DFT results

aqueous speciation reaction [Zr(OH)$_4$(H$_2$O)$_2$] + Br⁻ + H⁺ = [ZrBr(OH)$_3$(H$_2$O)$_2$] + H$_2$O / ωB97M-V/SMD//B3LYP-D4 with 12 explicit outer waters plus a DLPNO-CCSD(T) correction found without them (remark: not checked against measurements, and ωB97M-V/SMD's mean absolute error on binding constants is 1.8 log units) / log10 of the equilibrium constant at 25 °C 2.3